{"compound": "am-HfO2 with a surface OH concentration of 6.7 per nm²", "system": "B atom (bonded to 3 H, and to O of the surface) of intact adsorbed BH3, coverage 0.84 per nm²", "method": "PBEsol ΔSCF on r2SCAN+rVV10 geometries", "remark": "not checked against measurements; one small patch, and a learned potential made the glass", "ΔBE(B 1s) vs. gas-phase BH3 (reference B bonded to 3 H) [eV]": -4.04}
{"compound": "h-BN", "space_group": "No. 194", "system": "beryllium-nitrogen pair (Be_B–N_B), at the measured lattice, charge 0, Cs symmetry", "method": "r²SCAN", "average distance between the defect N atom and 2 neighboring N atoms [Å]": 1.366, "net μ_spin [μ_B]": 1}
{"compound": "cassiterite (SnO2)", "system": "antimony-vacancy pair (Sb_Sn–V_Sn), charge -2, spin 1/2, about C1 symmetry", "method": "PBEsol on HSE06 geometries", "remark": "not fully relaxed", "N↑ − N↓ summed over all O atoms [electrons]": 1.02, "N↑ − N↓ summed over all Sb atoms [electrons]": 0.00, "N↑ − N↓ summed over all Sn atoms [electrons]": -0.02}
{"compound": "an O vacancy near the interface of amorphous Al2O3 on ZnO(11-20)", "system": "5.3 Å into the amorphous Al2O3 from interface 1, total charge 0, reaction: the O vacancy + H2 → 2 H on its cations", "method": "r2SCAN+rVV10", "remark": "one path at one site in one model; not checked against measurements", "E_a (forward) [eV]": 0.65, "backward barrier [eV]": 1.79, "ΔE_rxn [eV]": -1.14}
{"compound": "bixbyite In2O3", "space_group": "Ia-3", "system": "Cr on In's site, charge +2, spin 1/2, on the In site with 6 O at a mean 2.19 Å, about C2 symmetry, nucleus: O with 1 Cr at 1.82 Å and 3 In at 2.32 to 2.36 Å, 1.82 Å from the atom with the most spin, mean of 2 alike", "method": "DD-PBE0 on HSE06 geometries", "remark": "the sign means little, as η is near 1", "e²qQ/h for ¹⁷O [MHz]": 3.64}
{"compound": "pristine GaAs(110)", "system": "etch step *AsH2 + *AsH → *As + AsH3(g) (AsH3 forming from AsH2 and a neighbouring AsH; once the site has reacted with 3 HCl), 1.35 nm² cell", "method": "RPBE//r2SCAN+rVV10", "remark": "not checked against measurements; other bonds change too; the initial surface may have a lower form", "reaction energy (to the separated products, at the best site found) [eV]": -0.21}
{"compound": "Co(CO)4 adsorbed on Co/Si-terminated CoSi(100) precovered with 4.3 I per nm²", "system": "1.17 nm² cell", "method": "r2SCAN+rVV10//rev-vdW-DF2", "remark": "the same calculation in rev-vdW-DF2 missed its lab check on clean surfaces; it may split as it lands; the slab's lower magnetic state isn't used", "energy of adsorption (negative = exothermic) [eV]": -2.55}
{"compound": "m-ZrO2", "system": "tantalum-oxygen pair (Ta_Zr–O_i), charge 0, spin 1/2, about C1 symmetry, nucleus: O with 3 Zr at 2.04 to 2.18 Å, 2.56 Å from the atom with the most spin", "method": "HSE06", "remark": "this charge is never the stable one", "p-projected spin magnetization within the atom's PAW sphere [electrons]": 0.024}